- hydroxylated monoclinic HfO2(001), with 7.6 bridging OH per nm², reaction O-H* + (O)2Zr(NMe2)2* → (O)3Zr(NMe2)* + HNMe2 (later ligand exchange; following O-H* + Zr(NMe2)4 → O-Zr(NMe2)3* + HNMe2 and then O-H* + O-Zr(NMe2)3* → (O)2Zr(NMe2)2* + HNMe2; the grafted Zr is bonded to three O of the surface), 1.06 nm² cell: transition-state theory on HSE06-D3(BJ)//r²SCAN+rVV10 (remark: r2SCAN+rVV10 missed its lab check on barriers; may be largely strain) log₁₀(k/s⁻¹) for barrier crossing at 100 °C 4.7, log₁₀(k/s⁻¹) for barrier crossing at 200 °C 6.6, log₁₀(k/s⁻¹) for barrier crossing at 300 °C 7.8, log₁₀(k/s⁻¹) for barrier crossing at 400 °C 8.7
- amorphous Al3O3N, reaction Al-O + HCl → Al-Cl + H-O of one molecule with one Al-O bond, at one 1.7 Å bond picked for a low product, with the attacked Al bonded to 4 O, and the leaving O to 2 Al at an angle of 166° to the bond: r²SCAN+rVV10 (remark: a learned potential made the glass; other bonds change too; the molecule falls apart with no barrier; the attacked bond doesn't fully break) zero-point vibrational energy correction to the reaction energy (isolated molecule and bare glass as reactants) 0.17 eV
- gallium zinc oxide (amorphous, 2 Ga per 1 Zn), Ga atom (bonded to 4 O; 2.03 Å from the defect) at an O vacancy (charge +2; the missing O was bonded to 2 Ga and 1 Zn; nearest metals Ga at 1.9 Å, Ga at 2.0 Å, Zn at 2.0 Å, Zn at 3.2 Å and Ga at 3.3 Å): LAK on r²SCAN geometries (remark: such values missed their lab check; a learned potential made the glass; includes a lasting rearrangement of the glass) ⁷¹Ga QCC (C_Q) -17.5 MHz
- ZB GaAs, Ti in an interstitial position, charge +1, spin 3/2, about Td symmetry, nucleus: As with 4 Ga at 2.45 to 2.46 Å, 6.34 Å from the atom with the most spin, mean of 24 alike: PBEsol on HSE06 geometries eQV_zz/h at the ⁷⁵As nucleus -3.20 MHz, spin density integrated over the atom's Voronoi cell 0.004 electrons
- amorphous In-Zn oxide (In:Zn = 1:3), O atom (neighbours Zn at 1.91 Å (which has 3 O), In at 2.11 Å (6 O), Zn at 2.13 Å (4 O), Zn at 2.18 Å (4 O); 2.73 Å from the defect) at an O vacancy (charge +2; the missing O was bonded to 4 Zn; nearest metals Zn at 1.5 Å, Zn at 1.9 Å, Zn at 2.8 Å, Zn at 2.9 Å and Zn at 3.0 Å): LAK with a full core hole on r²SCAN geometries (remark: such values missed their lab check; a learned potential made the glass; includes a lasting rearrangement of the glass) E_onset(with defect) − E_onset(without defect) for the same atom's O K-edge absorption 0.43 eV, E_centroid(with defect) − E_centroid(without defect) for the same atom's O K-edge absorption -0.29 eV
- the reaction SiH3Cl* → SiH2Cl* + H* on Co/Si-terminated CoSi(100) precovered with 3.2 Me-amd per nm², 1.56 nm² cell, Me-amd: N,N'-dimethylacetamidinate: harmonic transition-state theory on optB88-vdW//rev-vdW-DF2 (remark: the same calculation in rev-vdW-DF2 missed its lab check on clean surfaces' barriers; the layer has a lower arrangement that the search missed; the surface itself rearranges; the layer rearranges into a higher form than its reference, and a lower one may exist) log10 of the reactive uptake coefficient at 300 °C, excluding site blocking by the layer -0.2
- Q³ α-cristobalite SiO2(101) surface (4.9 SiOH nm⁻²), band of the Si-O stretch of OH bonded to Si (mixed with the bend of OH bonded to Si; motion of the slab's own bonds; the lower in wavenumber of 2 such; one mode per cell) at the reacting site before the step O-MoCl4* + SiH4 → O-MoHCl3* + SiH3Cl (earlier: MoCl5 binds at O-H and loses Cl as HCl), 1.6 nm² cell: PBEsol (remark: such values missed their lab check in r2SCAN+rVV10) ω_harm 903 cm-1
- ZrC (Fm-3m, cubic), substitutional Sc impurity at the Zr site: r²SCAN partial charge on scandium from Bader analysis 1.73 e, local magnetic moment on Sc 0 μ_B, V_rel -0.8 Å^3, minimum Sc-C distance 2.37 Å
- chlorine incorporated in place of oxygen in an amorphous oxide of In, Ga and Zn in the atomic ratio 4:1:1, at an O site originally bonded to In at 2.12 Å, In at 2.15 Å, In at 2.17 Å, In at 2.20 Å: HSE06 (remark: a learned potential made the glass; not checked against measurements; one site in one model; includes a lasting rearrangement of the glass) ΔE for filling V_O with ½Cl2 (q = 0 → +1, E_F = E_CBM, negative if favorable) -2.06 eV, ΔE for filling V_O with ½Cl2 (q = +2 → +1, E_F = E_CBM, negative if favorable) -0.77 eV
- surface-hydroxylated (0001) α-Al2O3 (areal density of bridging OH = 15.3 nm⁻²), Cr atom (in C5CrO5; bonded to 5 C, and to O of the surface) of the adsorbed product of the step Cr(CO)6 → Cr(CO)5* + CO, coverage 0.73 per nm²: PBEsol ΔSCF on r²SCAN+rVV10 geometries (remark: its lab check passed, but had no case like this; its calibration, in a metal, may not carry over; the product may have lower forms; less sure for a transition metal in a compound) Cr 2p3/2 binding energy (referenced to the vacuum level of the adsorbate-free surface, calibrated to one measured line) 579.62 eV
- single Pd adatom at a type-A step edge (square microfacet) of Au(111): transition-state theory on PBEsol with r²SCAN+rVV10's prefactor (remark: the same calculation in r2SCAN+rVV10 missed its lab check on barriers; the prefactor is assumed, and may be tenfold off) frequency per pathway of exchange descent at the step edge at 25 °C 2.7e+08 s⁻¹, frequency per pathway of exchange descent at the step edge at 100 °C 1.5e+09 s⁻¹, frequency per pathway of exchange descent at the step edge at 250 °C 1.1e+10 s⁻¹, frequency per pathway of exchange descent at the step edge at 400 °C 3.2e+10 s⁻¹
- gaseous Ti(NMe2)3, name: tris(dimethylamido)titanium: G0W0@ωB97X-D3(BJ)//ωB97X-D3(BJ) (remark: not checked against measurements) IE of occupied level 1, numbered from the top with degenerate levels merged 6.3 eV, IE of occupied level 2, numbered from the top with degenerate levels merged 7.9 eV, IE of occupied level 3, numbered from the top with degenerate levels merged 8.3 eV, IE of occupied level 4, numbered from the top with degenerate levels merged 10.8 eV, IE of occupied level 5, numbered from the top with degenerate levels merged 11.2 eV, IE of occupied level 6, numbered from the top with degenerate levels merged 12.6 eV
- H_i near the SiO2/Si0.75Ge0.25(001) interface, Si0.75Ge0.25 strained to Si, 1.0 Å into the amorphous SiO2 from interface 2, bonded to 1 O at charge +1, bonded to 1 Si at charge -1: TASK (remark: one site in one model; the same calculation in HSE06 missed its lab check) defect transition level (+1/-1) above E_V of Si0.75Ge0.25 0.29 eV
- a-InGaZnO4 (cooling rate 270 K/ps), O atom (bonded to 1 In and 3 Zn; 3.48 Å from the defect) at two interstitial H from a split H2 (charge 0; as one H on metal and a hydroxyl; the metals nearest to either H are Zn at 1.7 Å, In at 2.1 Å, Zn at 2.5 Å, Zn at 2.5 Å and In at 2.7 Å): r²SCAN (remark: such values missed their lab check; a learned potential made the glass) oxygen-17 quadrupolar coupling C_Q 1.50 MHz, asymmetry η_Q of the quadrupole coupling tensor 0.56
- free-standing ZrO2 slab (parent phase: cubic Fm-3m, orientation: (100), cation layers: 6), with 2 H2O taken up on each face per 26 Å² cell: HSE06 on r²SCAN+rVV10 geometries (remark: not checked against measurements) energy of the uncleaved crystal above the bulk monoclinic phase (space group P21/c) 169.9 meV per cation
- hydroxylated (0001) slab of hexagonal La2O3 (OH coverage: 10.0 nm⁻²), surface O atom (bonded to H and 2 La, and to Hf of the adsorbate; 0.2 Å above the adsorbate-free surface's top heavy atom) beside the adsorbed product of the step O-Hf(NEtMe)3* + H2O → O-Hf(NEtMe)2(OH)* + HNEtMe (earlier: Hf(NEtMe)4 binds at O-H and loses NEtMe as HNEtMe), coverage 0.83 per nm²: PBEsol ΔSCF on r²SCAN+rVV10 geometries (remark: its lab check passed, but had no case like this; one of several forms of this termination; the surface is metastable, as it has a lower form; the product may have lower forms; a little less sure, as it converged slowly) O 1s binding energy (referenced to the vacuum level of the adsorbate-free surface, calibrated to one measured line) 535.06 eV
- NiSi (Pnma), Os migration by the vacancy mechanism, on Ni's site, paired with a vacancy of Ni, axes b < a < c: PBEsol on r²SCAN geometries (remark: not checked against measurements) impurity–vacancy binding energy (positive if attractive) 0.14 eV
- Sn_In with added F near the a-HfO2/a-In2O3 interface, 0.3 Å into the amorphous In2O3 from interface 1: r²SCAN (remark: one site in one model; includes a wider rearrangement of the stack; not checked against measurements) binding energy of F relative to interstitial F at 5.8 Å into the amorphous In2O3, positive for bound, E_F at the a-In2O3 VBM 0.66 eV
- amorphous In-Ga-Zn oxide (In:Ga:Zn = 2:3:1), O atom (bonded to 3 In and 1 Ga; 3.71 Å from the defect) at interstitial H (charge -1; as a hydroxyl; nearest metals Zn at 2.4 Å, Ga at 2.6 Å, In at 2.7 Å, In at 2.8 Å and Ga at 3.0 Å): r²SCAN (remark: not checked against measurements; a learned potential made the glass; it may ionize in a larger cell; metals trap two of the electrons, and in HSE06 such forms are almost never as stable as charge +1; without the cell's charged background, about 0.2 eV higher per unit of positive charge; with the core hole its sign may differ) ΔE_B(O 1s, initial state) with respect to the pristine-film O average -0.20 eV, O 1s BE shift (initial state only, same atom, defective minus pristine) 0.23 eV
- LiF(100) slab, ligand transfer F* + AlH(CH3)2 → H* + AlF(CH3)2, which hands H to a top Li atom (originally bonded to 5 F), 1.18 nm² cell: r²SCAN+rVV10 (remark: not checked against measurements; the ligand ends on another atom) ΔE_r from isolated reactants to desorbed products 0.71 eV
- heavily doped InAs (F-43m) with 3.12% substitution of In by Y ([Y] = 5.6×10²⁰ cm⁻³), periodic array of neutral dopants, at the undoped r2SCAN+rVV10 lattice, no spin-orbit coupling: r²SCAN (remark: not checked against measurements) no. of free carriers per dopant (host conduction or valence band) 0.00
- otherwise pristine AlN(10-10) surface, reaction Cl* + H* → HCl(g) (recombinative desorption) at two top atoms that face each other across a trough (Al-Cl and N-H), 1.23 nm² cell: HSE06-D3(BJ)//r²SCAN+rVV10 (remark: not checked against measurements) reaction energy ΔE with the products at infinite separation 3.34 eV
- ordered Hf0.5Zr0.5O2 (Pc, monoclinic), substitutional Rh impurity at the Hf site, polar orthorhombic phase, Hf and Zr in alternate (001) planes, charge -2, spin 1/2, about C1 symmetry, nucleus: O with 2 Zr at 1.96 to 2.05 Å and 1 Rh at 2.26 Å, 2.26 Å from the atom with the most spin: HSE06 isotropic hyperfine interaction with the oxygen-17 nucleus -64.8 MHz, electron–nuclear dipolar coupling constant T for ¹⁷O (A∥ = A_iso + 2T) -13.8 MHz, ¹⁷O quadrupole coupling constant -1.65 MHz, asymmetry of the EFG tensor 0.75, spin density integrated over the atom's Voronoi cell 0.086 electrons, site-projected net spin of s character (PAW sphere) 0.008 electrons
- indium gallium oxide (amorphous, 1 In per 5 Ga), Ga atom (neighbours O at 1.87, 1.89 and 1.94 Å; nearest metal Ga at 3.00 Å; 1.69 Å from the defect) with the most spin in its sphere at an O vacancy with one H 2.1 Å away (charge 0; as H on metal; the missing O was bonded to 3 Ga; the metals nearest to the vacant site are Ga at 1.7 Å, Ga at 2.2 Å, Ga at 2.4 Å, Ga at 3.2 Å and Ga at 3.4 Å): r²SCAN (remark: a learned potential made the glass; this form is never the stable one in HSE06) spin-up minus spin-down s-electron count in the atomic PAW sphere 0.197 electrons, p spin population ρ_p inside the atom's PAW sphere 0.130 electrons, on-site d spin population (PAW sphere) 0.001 electrons
- gas-phase conversion of Al(CH3)2F to Al(CH3)F2 via protonolysis by HF with release of CH4: transition-state theory with Eckart tunneling on CCSD(T)//ωB97X-D3(BJ) (remark: the same calculation in ωB97M-V missed its lab check on rates; overstated, as the saddle lies below the reactants) common logarithm of the high-pressure limiting rate coefficient in cm³ molecule⁻¹ s⁻¹ at 100 °C -11.2, common logarithm of the high-pressure limiting rate coefficient in cm³ molecule⁻¹ s⁻¹ at 200 °C -11.5, common logarithm of the high-pressure limiting rate coefficient in cm³ molecule⁻¹ s⁻¹ at 300 °C -11.8, common logarithm of the high-pressure limiting rate coefficient in cm³ molecule⁻¹ s⁻¹ at 400 °C -11.9
- H-covered GaN(0001), reaction SiH2Cl2(g) + H* → SiH2Cl* + HCl(g) (exchange with a surface group; the molecule's Cl atom bonds to the surface group's H atom, and the rest of the molecule stays on the surface) at a surface Ga atom, H on three top atoms in four, 1.05 nm² cell: RPBE//r²SCAN+rVV10 (remark: not checked against measurements) reaction barrier starting from an intermediate, E_act 1.12 eV, ΔE_TS with reactants at infinite separation as reference 1.20 eV, reverse barrier from an intermediate 0.57 eV, overall kinetic barrier for reaction and desorption (largest cumulative climb between any state and a later one) 1.20 eV
- lone titanium (Ti) atom on free-standing pristine monolayer h-BN, lattice stretched 6% in both in-plane directions: rev-vdW-DF2 on r²SCAN+rVV10 geometries (remark: not checked against measurements; assumes that the spin changes freely) activation energy for penetration of the sheet from the site where it lands 2.94 eV
- the gas-phase reaction Hf(tBu)(OMe)3 → Hf(OMe)3 + tBu: a collision-limit estimate on CCSD(T)//PBE0-D3(BJ) (remark: not checked against measurements) log10 of an upper bound on the high-pressure rate constant in s⁻¹ at 200 °C -9.9, log10 of an upper bound on the high-pressure rate constant in s⁻¹ at 300 °C -4.6, log10 of an upper bound on the high-pressure rate constant in s⁻¹ at 400 °C -0.8
- nitrogen substituting for oxygen near the interface of amorphous SiO2 on amorphous InGaZnO4, 3.0 Å into the amorphous InGaZnO4 from interface 1: HISS (remark: one site in one model; the glass itself may hold the carrier; includes a wider rearrangement of the stack; an unsure charge correction; its depth differs with its charge; the same calculation in HSE06 missed its lab check) E_t − E_v (+7/+5), a-InGaZnO4 0.85 eV
- C on Si's site near the interface of SiO2 on 4H-SiC(1-100), 2.1 Å into the 4H-SiC from interface 2, at a site bonded to 4 C: TASK (remark: one site in one model; shallow levels aren't counted) q (stable for all E_F in the 4H-SiC gap) 0.00 e
- Pd5 cluster adsorbed on clean NiAl(110), lowest form found, unreacted with the surface: RPBE (remark: the same calculation in r2SCAN+rVV10 missed its lab check) energy gain per atom on clustering of isolated adatoms (positive if clustering is favorable) 0.10 eV, E_bind per atom, free-atom reference (positive = stable) 3.29 eV, energy to split into supported clusters of 3 and 2 atoms 0.24 eV
- bixbyite In2O3 (Ia-3, cubic), substitutional Sn impurity at the In site neighboring an O monovacancy, on the In site with 6 O neighbours at a mean 2.19 Å, net spin 1 μB at charge +2 and 0 μB at charge +1: HISS (remark: one charge is never the lowest (negative U); the pair isn't bound at some charges; from an extrapolated curve; such barriers missed their lab check, and real ones can be far lower) height of the crossing point above the initial-state minimum in the configuration coordinate diagram, electron capture at q = +2 0.00 eV, Marcus barrier for electron capture in charge state +2 0.00 eV